Calculated properties

Q: What does PET-OMat-S (machine-learned potential) give for NaAgCdSiTe4 [I-4]?
A: The volume is 34.2 Å^3/atom.

Task: estimate the DD-r2SCANH result for ZrSi5C6 [R3] (on the lattice of TiSi5C6).
Answer: calculated E<sub>g</sub>^dir 2.891 eV

Q: What does MACE-MPA-0 (machine-learned potential) give for monoclinic CaNi<sub>2</sub>B<sub>2</sub> (calcium nickel boride) [C2/c] (remark: without LO-TO splitting)?
A: The highest-frequency Γ mode without LO–TO splitting is 681 cm^-1.

Q: What does vdW-DF-cx give for scheelite-type SrMoO<sub>4</sub> (remark: doubtful: it includes the strain energy of another functional's geometry)?
A: The formation enthalpy is -2.78 eV per atom.
Experimentally, it has a formation enthalpy of -370 kcal/mol (298 K).

Q: What does vdW-DF3-opt1 give for orthorhombic Mo-Ag compound Mo<sub>3</sub>Ag [Cmmm]?
A: The N(E) within ~0.2 eV of E<sub>F</sub> is 0.654 states/eV per atom and the Fermi-surface average of v<sub>F</sub> is 5.966 10⁵ m/s.

Task: estimate the SevenNet-0 (machine-learned potential) result for tetragonal Ir-Zn-Ga compound Ir<sub>2</sub>ZnGa [P4/mmm].
Answer: lowest zone-center optical phonon frequency (negative if imaginary) 79.89 cm^-1

Task: estimate the r2SCAN-L result for Cd2AsI [I-42d] (on the lattice of Cd2AsBr).
Answer: calculated E<sub>g</sub> 1.05 eV

Task: estimate the DFT-r2SCAN result for In2SnPb [I-4m2] (+2% uniaxial strain along [010]).
Answer: N(E) within ~0.2 eV of E<sub>F</sub> 0.510 states/eV per atom and axial stress under uniaxial loading (tensile positive) 0.380 GPa

Task: estimate the DFT-PBEsol result for tetragonal YAgSe<sub>2</sub> (yttrium silver selenide) [P-42<sub>1</sub>m] (remark: doubtful).
Answer: average electronic part of the relative permittivity 9.606, average κ<sub>L</sub> at 300 K 1.766 W/mK, κ<sub>ph</sub>(300 K) perpendicular to the c axis 1.826 W/mK, c-axis κ<sub>lat</sub> at 300 K 1.647 W/mK, average lattice thermal conductivity of the isotopically pure crystal at 300 K 1.775 W/mK and direction-averaged n(0) 3.099

Task: estimate the SG4 result for monoclinic ordered Y<sub>2</sub>Hf<sub>0.5</sub>Zr<sub>0.5</sub>Zn<sub>3</sub> [C2/m].
Answer: formation enthalpy -0.26 eV per atom

Q: What does DFT-PBEsol give for NaRhSSe [R3m]?
A: The lowest zone-center optical phonon frequency (negative if imaginary) is 106.0 cm^-1, the average κ<sub>L</sub> at 300 K is 6.518 W/mK, the κ<sub>ph</sub>(300 K) perpendicular to the c axis is 9.015 W/mK and the average lattice thermal conductivity of the isotopically pure crystal at 300 K is 6.594 W/mK.

Q: What does vdW-DF-C09 give for In4B3Sb3As4 [R3m] (remark: doubtful: it includes the strain energy of another functional's geometry)?
A: The formation enthalpy is 0.29 eV per atom.

Task: estimate the DFT-r2SCAN result for monoclinic ordered Sc<sub>0.25</sub>In<sub>0.25</sub>Ga<sub>0.5</sub>N [C2/m].
Answer: mean bond length between the Ga site and its 6 nearest neighbours 2.155 Å

Q: What does DFT-PBEsol give for Ti<sub>2</sub>InN MAX phase?
A: The volume is 14.0 Å^3/atom.

Q: What does DFT-PBEsol give for GaBNP [P3m1] (-3.6% biaxial strain in the (0001) plane)?
A: The lowest zone-center optical phonon frequency (negative if imaginary) is 158.6 cm^-1, the average κ<sub>L</sub> at 300 K is 200.5 W/mK, the κ<sub>ph</sub>(300 K) perpendicular to the c axis is 233.2 W/mK, the c-axis κ<sub>lat</sub> at 300 K is 135.0 W/mK and the average lattice thermal conductivity of the isotopically pure crystal at 300 K is 219.5 W/mK.

Task: estimate the optB88-vdW result for orthorhombic ordered Sc<sub>0.25</sub>In<sub>0.5</sub>Al<sub>0.25</sub>N [Cmmm] (remark: doubtful).
Answer: electron effective mass 0.15 m_0

Q: What does AM05 give for monoclinic KBr<sub>2</sub> (potassium bromide) [C2/m] (+1.5% biaxial strain in the (100) plane)?
A: The strain-induced change in total energy is 0.707 meV per atom and the average in-plane stress (tensile positive) is 0.168 GPa.

Task: estimate the PET-OMAD-S (machine-learned potential) result for tetragonal In<sub>2</sub>PBi [I-42d] (remark: without LO-TO splitting).
Answer: highest-frequency Γ mode without LO–TO splitting 300 cm^-1

Q: What does DFT-r2SCAN give for monoclinic SrAg<sub>2</sub>GaSi (strontium silver gallium silicide) [C2]?
A: The lattice parameter a is 6.221 Å, the lattice constant b is 11.03 Å, the c-axis lattice parameter is 4.260 Å, the crystal density is 6.247 g/cc, the average nearest-neighbour interatomic distance is 2.734 Å and the mean separation ⟨d⟩ between silicon and its 8 closest neighbors is 2.882 Å.

Task: estimate the DFT-r2SCAN result for tetragonal Ni-Pt-Fe compound NiPt<sub>5</sub>Fe<sub>2</sub> [I4/mmm] (-3.6% biaxial strain in the (001) plane, other dimensions held).
Answer: lowest zone-center optical phonon frequency (negative if imaginary) 69.40 cm^-1

Q: What does PET-OMat-S (machine-learned potential) give for tetragonal Ti-Ru-Ag-Al compound Ti<sub>2</sub>Ru<sub>4</sub>AgAl<sub>3</sub> [P4mm]?
A: The G<sub>H</sub> is 72.01 GPa, the Young's modulus E in the Hill approximation is 187.2 GPa, the single-crystal elastic constant C11 is 291.9 GPa, the single-crystal elastic constant C12 is 102.8 GPa, the single-crystal elastic constant C13 is 125.4 GPa and the single-crystal elastic constant C33 is 163.7 GPa.

Q: What does BEEF-vdW give for trigonal ordered MoS<sub>0.5</sub>Te<sub>1.5</sub> [P-3m1] (-2% biaxial strain in the (0001) plane)?
A: The volume is 24.1 Å^3/atom.

Q: What does DFT-HSE06 give for KAg4NBr2 [R-3m]?
A: The calculated E<sub>g</sub> is 0.00 eV.

Q: What does DFT-PBEsol give for tetragonal Ir-Pt compound IrPt<sub>2</sub> [I4/mmm]?
A: The electrical resistivity at 300 K is 11.7 micro-ohm cm.